Simulation summary

Q: What does transition-state theory on optB88-vdW//r2SCAN+rVV10 (no better than guessing on published processes) give for the initial uptake of Mo(CO)6 with no inhibitor on bare (001)-oriented C54 TiSi₂ compared to amorphous SiO₂ having 4.1 OH sites per square nanometer (precursor partial pressure 10 Pa) (remark: r2SCAN+rVV10 missed its lab check on sticking probabilities; first steps on ideal surfaces, not a film's selectivity; one patch of a glass that a learned potential made; the slab has a lower form; this approach missed its lab check on selectivity; uptake on TiSi2(001) may be too high)?
A: The log10 of the uptake rate ratio, TiSi₂(001) versus SiO₂, 150 °C is 7.1, the log10 of the uptake rate ratio, TiSi₂(001) versus SiO₂, 250 °C is 6.6 and the log10 of the uptake rate ratio, TiSi₂(001) versus SiO₂, 350 °C is 6.2.